At the r2SCAN+SOC level, Zr2V3Ir in R-3m (remark: doubtful: the average over energy may be far from the value at the Fermi level itself, and can even change the other way) shows a near-Fermi-level density of states (DOS, window half-width ≈ 0.4 eV) of 0.775 states/eV per atom.